DFT-PBE gives ScTaO<sub>4</sub> (scandium tantalate) (space group Cmmm) ((001) in-plane biaxial strain of -3.6%) a lattice parameter a of 6.478 angstrom, a unit-cell parameter b of 6.690 angstrom, a cell parameter along the c axis of 3.211 angstrom, a mass per unit volume of 6.918 g/cm³, an average nearest-neighbor distance ⟨d<sub>NN</sub>⟩ of 1.989 angstrom and a minimum first-shell distance around O of 1.930 angstrom.
PBE+U predicts that the strontium vanadium oxide SrV<sub>4</sub>O<sub>11</sub> (space group R-3m) has a lattice parameter a of 5.455 angstrom and a cell parameter along the c axis of 26.51 angstrom.
DFT-PBE predicts that Sb2AsPO10 (space group C2) has a lattice parameter a of 6.871 angstrom, a unit-cell parameter b of 8.468 angstrom, a cell parameter along the c axis of 7.189 angstrom, a mass per unit volume of 4.481 g/cm³, an average nearest-neighbor distance ⟨d<sub>NN</sub>⟩ of 1.723 angstrom and a ∠(a, c) of the conventional cell of 115.5 deg.
DFT-PBE gives SiC<sub>7</sub> (space group P-43m) a lattice parameter a of 3.811 angstrom, a mass per unit volume of 3.364 g/cm³, an average nearest-neighbor distance ⟨d<sub>NN</sub>⟩ of 1.635 angstrom, a minimum first-shell distance around C of 1.616 angstrom and a distance from carbon to the furthest atom in its first coordination sphere of 1.764 angstrom.
DFT-PBE predicts that the chromium hafnium vanadium carbide Cr<sub>4</sub>HfVC<sub>4</sub> (space group C2/m) has a lattice parameter a of 13.82 angstrom, a unit-cell parameter b of 2.953 angstrom, a cell parameter along the c axis of 5.128 angstrom, a mass per unit volume of 7.739 g/cm³, an average nearest-neighbor distance ⟨d<sub>NN</sub>⟩ of 1.994 angstrom and a ∠(a, c) of the conventional cell of 95.43 deg.
DFT-PBEsol gives TaVRe intermetallic (space group Imma) (-1% axial strain in the [001] direction) a lattice parameter a of 5.051 angstrom, a unit-cell parameter b of 5.164 angstrom, a cell parameter along the c axis of 7.042 angstrom, a mass per unit volume of 15.12 g/cm³, an average nearest-neighbor distance ⟨d<sub>NN</sub>⟩ of 2.655 angstrom and a minimum first-shell distance around Re of 2.522 angstrom.
DFT (LDA) predicts that a sheet of NbWTe4 (+3% uniaxial strain along a shortest lattice vector) has a lattice parameter a of 3.617 angstrom, a unit-cell parameter b of 6.042 angstrom, an average nearest-neighbor distance ⟨d<sub>NN</sub>⟩ of 2.719 angstrom, an out-of-plane distance between the outermost atoms of 3.787 angstrom, a minimum first-shell distance around W of 2.688 angstrom and a distance from tungsten to the furthest atom in its first coordination sphere of 2.740 angstrom.
DFT-PBEsol gives the zirconium tantalum niobium nitride ZrTaNb<sub>2</sub>N<sub>4</sub> (space group Pmm2) a lattice parameter a of 3.001 angstrom, a unit-cell parameter b of 5.504 angstrom, a cell parameter along the c axis of 5.200 angstrom, a mass per unit volume of 9.940 g/cm³, an average nearest-neighbor distance ⟨d<sub>NN</sub>⟩ of 2.196 angstrom and a minimum first-shell distance around Ta of 2.194 angstrom.